We ran r²SCAN on CIrLa$_2$Pd (space group No. 123) and found that its bare Drude plasma energy is 4.45 eV, its lowest unscreened intraband plasma energy over electric-field directions is 3.55 eV, its ħω of the lowest plasmon is 8.39 eV, its plasmonic FOM (−Re ε/Im ε) at 633 nm is 0.09, its solar absorptance of an opaque sample is 49 % and its visible light transmittance of a 10 nm film is 29 %.

We ran r2SCAN+rVV10 on C$_{10}$H$_{11}$NO$_2$S (space group No. 2) and found that its effective electron mass at 27° to the [1−1−1] direction is 1.7 mₑ, its conduction-band effective mass 11° off the bc-plane normal is 2.1 mₑ and its effective electron mass at 4° to the [01−1] direction is 6.0 mₑ.

We ran r2SCAN+rVV10 on OPoRb$_4$ (space group No. 63) and found that its m$_e$* is 0.28 mₑ.

We ran HSE06 on (CH$_3$NH$_3$)$_2$KRuBr$_6$ (space group No. 164) and found that its largest magnitude of the magnetisation integrated over one Ru-centred atomic sphere is 0.83 μB.

When Al$_4$Cu$_3$InLa$_2$ (space group No. 115) is calculated with r²SCAN, the cell volume per atom is 19.8 A^3/atom.

We ran r2SCAN+rVV10 on HfTa2Se4S2 (space group Pm) and found that its d ln μ/d ln V of the magnetic moment μ is 0.62 and its K is 33.9 GPa.

When BaNi2Sc8O15 (space group Cmc21) is calculated with r2SCAN+U, the effective mass of holes in the c direction is 20 mₑ.

When AgSn$_4$Sr (space group No. 11) is calculated with r²SCAN, the bare Drude plasma energy is 4.72 eV, the lowest unscreened intraband plasma energy over electric-field directions is 4.59 eV, the ħω of the lowest plasmon is 12.19 eV, the plasmonic FOM (−Re ε/Im ε) at 633 nm is 0.90, the solar absorptance of an opaque sample is 25 % and the visible light transmittance of a 10 nm film is 20 %.

We ran HSE06 on CsGdPo$_2$ (space group No. 166) and found that its calculated electronic band gap is 1.65 eV.

When LaMoN3 (space group P4mm) is calculated with r²SCAN, the mean La Bader volume is 18.7 Å³, the mean Mo Bader volume is 10.0 Å³ and the mean N Bader volume is 13.2 Å³.

We ran r²SCAN on Cu$_2$Ni$_2$Zn (space group No. 12) and found that its cell volume per atom is 11.3 A^3/atom.

When CoF$_6$Rb$_3$ (space group No. 12) is calculated with r2SCAN+U, the avg. Bader charge (Rb) is 0.91 e, the avg. Bader charge (Co) is 1.99 e and the avg. Bader charge (F) is -0.79 e.